First-principles data

in-plane diffusion of Zn in the Σ = 7 (321)[-111] symmetric tilt grain boundary of Rh (fcc) | RPBE (remark: the same calculation in r2SCAN missed its lab check; may depend on the cell's width) | barrier to zinc migration by an interstitial or interstitialcy mechanism along [1-45] 1.41 eV